Computed values

## GeS<sub>2</sub> glass, reaction Ge-S + HBr → Ge-Br + H-S of one molecule with one Ge-S bond, encounter complex before reaction at one typical 2.22 Å bond, first shell of attacked Ge: 4 S, of departing S: 2 Ge, angle at S 106°
r2SCAN+rVV10 results
remark: a learned potential made the glass
distance from the attacked Ge to the leaving S: 2.21 Å
distance from the attacked Ge to the molecule's Br: 3.80 Å
distance from the molecule's Br to the transferred H: 1.49 Å
distance from the leaving S to the transferred H: 3.30 Å